Simulation summary

cubic AlAs(111)A on orthorhombic Ag2BaSnSe4(010) by r2SCAN+rVV10 => work of separation 1.05 J/m², shortest distance across 2.31 Å, interface dipole -0.334 eV
orthorhombic LaScO3(001) on tetragonal CuInS2(110), lattice match 2 by r2SCAN+rVV10 => work of separation 1.08 J/m², shortest distance across 2.14 Å, interface dipole -0.651 eV
Pnma MgB4(100) on R3m MoS2(0001) by r2SCAN+rVV10 => work of separation 0.561 J/m², shortest distance across 2.61 Å, interface dipole -0.864 eV
Cmc21 K2S3(110) on I4/mcm SrS2(100) by r2SCAN+rVV10 => work of separation 0.561 J/m², shortest distance across 2.98 Å, interface dipole -0.904 eV
trigonal AlPO4(10-10) on α-BiTaO4(010) by r2SCAN+rVV10 => work of separation 0.157 J/m², shortest distance across 2.77 Å, interface dipole 0.0152 eV
rock-salt NdN(100) on tetragonal CuBSe2(110) by r2SCAN+rVV10 => work of separation 0.460 J/m², shortest distance across 3.07 Å, interface dipole -0.550 eV
monoclinic Mg3P2O8(011) on monoclinic ZnWO4(110) by r2SCAN+rVV10 => work of separation 0.695 J/m², shortest distance across 1.89 Å, interface dipole 0.254 eV
orthorhombic BaPd(010) on tetragonal Ta2Ni(110) by r2SCAN+rVV10 => work of separation 2.08 J/m², shortest distance across 2.73 Å, contact potential -1.81 eV
bcc Mo(110) on perovskite YScO3(100) by r2SCAN+rVV10 (remark: this method failed a lab check: work of separation) => work of separation 2.00 J/m²
I41/amd HfSiO4(110) on P42/mnm SnO2(101) by r2SCAN+rVV10 => work of separation 1.78 J/m², shortest distance across 1.76 Å, interface dipole 0.534 eV
hexagonal Cd(0001) on cubic SrTl(111) by r2SCAN+rVV10 => work of separation 1.25 J/m², shortest distance across 3.08 Å, contact potential 0.430 eV
cubic RuAl(100) on cubic GaN(100) by r2SCAN+rVV10 (remark: this method failed a lab check: work of separation) => work of separation 5.16 J/m²
Cmce P(010) on Fm-3m PbS(100) by r2SCAN+rVV10 => work of separation 0.413 J/m², shortest distance across 3.37 Å, interface dipole 0.151 eV
orthorhombic Y4C5(010) on fcc Au(110), lattice match 4 by r2SCAN+rVV10 => work of separation 3.06 J/m², shortest distance across 2.10 Å, contact potential -1.90 eV
Pm-3n Mo3Si(111) on F-43m NiMnSb(111) by r2SCAN+rVV10 => work of separation 4.27 J/m², shortest distance across 2.23 Å, contact potential 0.470 eV
SnSe(010) (Cmcm) on orthorhombic PbZrO3(001) by r2SCAN+rVV10 => work of separation 0.904 J/m², shortest distance across 2.30 Å, interface dipole 0.596 eV
monoclinic Ti8Se3(20-1) on tetragonal AgGaSe2(101) by r2SCAN+rVV10 (remark: this method failed a lab check: work of separation) => work of separation 2.88 J/m²
pyroxene-type BiGaO3(001) on tetragonal SnO(001) by r2SCAN+rVV10 => work of separation 0.509 J/m², shortest distance across 2.67 Å, interface dipole 0.279 eV
hexagonal TaSi2(0001) on monoclinic Pt6Si5(001) by r2SCAN+rVV10 => work of separation 3.47 J/m², shortest distance across 2.37 Å, contact potential -1.04 eV
α-Ti2Se(100) on cubic CoSi2(111) by r2SCAN+rVV10 => work of separation 2.89 J/m², shortest distance across 2.33 Å, contact potential -1.39 eV
Fm-3m Cu(100) on C2/c CaAl4O7(100) by r2SCAN+rVV10 (remark: this method failed a lab check: work of separation) => work of separation 0.765 J/m²
Fm-3m RbF(100) on Fd-3m Si(110), fit 3 by r2SCAN+rVV10 => work of separation 0.228 J/m², shortest distance across 1.77 Å, interface dipole -2.76 eV
Pm-3m TmIn3(111) on I41/amd SrCu2O2(100) by r2SCAN+rVV10 (remark: this method failed a lab check: work of separation) => work of separation 1.27 J/m²
trigonal HfS2(0001) on orthorhombic InS(101) by r2SCAN+rVV10 => work of separation 0.369 J/m², shortest distance across 3.10 Å, interface dipole -0.0395 eV